r2SCAN meta-GGA gives neutral vanadium on the P site (site 2 of 4) in TiVP4O14 (P1, no. 1) (40-atom supercell) a calculated largest energy gap near the Fermi level of 1.178 eV and a calculated electronic gap between occupied and empty levels of 0.772 eV.
DFT (PBE) predicts that a neutral Au-on-S antisite in Au2S (Pn-3m) (24-atom cell) has a calculated largest energy gap near the Fermi level of 1.038 eV and a calculated electronic gap between occupied and empty levels of 0.000 eV.
DFT-LDA gives Pb replacing In (Pb_In) in ordered Al0.75In0.25 (I4/mmm, no. 139) (1 out of 9) (remark: doubtful) a DOS within ~0.4 eV of EF of 0.392 states/eV per atom.
DFT (PBEsol) predicts that MgBC (11-20) (P-6m2, no. 187) (5.7 Å slab) has a surface energy σ of 1.78 J/m2.
r2SCAN meta-GGA predicts that HfSnO4 (P21/m, no. 11) has a cell length a of 5.996 Å, a unit-cell edge length b of 3.449 Å, a c lattice constant of 7.185 Å, a density of 8.647 g/cm3, an average nearest-neighbour interatomic distance of 2.034 Å and a lattice angle β of the conventional cell of 111.0 °.
PBE0 gives LiCuAl10O16 (P2/m, no. 10) a calculated electronic gap between occupied and empty levels of 3.394 eV.
DFT (PBEsol) predicts that Bi replacing Se (Bi_Se) (site 3 of 3) in tungsten sulfoselenide (P3m1, no. 156) (16.7% Bi substitution) (remark: doubtful) has a total magnetization of the cell of 0.225 μ_B and a largest on-site spin moment of 0.061 μ_B.
DFT-LDA gives the (100) surface of Te (Cmmm) (6.8 Å film) a surface energy σ of 0.33 J/m2.
DFT (PBE) gives Nd2SbO2 (I4/mmm, no. 139) a calculated band-gap energy of 0.00 eV.
DFT (PBE) gives a slab cut parallel to the (001) plane of Sc2AlN3 (t ≈ 13 Å, outermost Sc atoms replaced with Ga) an average nearest-neighbour interatomic distance of 2.027 Å, a z_max − z_min of the atomic positions of 10.50 Å and a nearest-neighbour distance from a substitution site to the rest of the slab of 1.984 Å.
DFT (PBEsol) predicts that rock-salt europium monoxide (001) (5.1 Å slab) (remark: doubtful: it includes the strain energy of another functional's geometry) has a surface energy σ of 0.66 J/m2.
HSE06@PBE gives an isolated sheet of ordered Sn0.5Ge0.5S (Pmc21, no. 26) (number of layers: 2) (remark: doubtful) an electron affinity of 2.96 eV.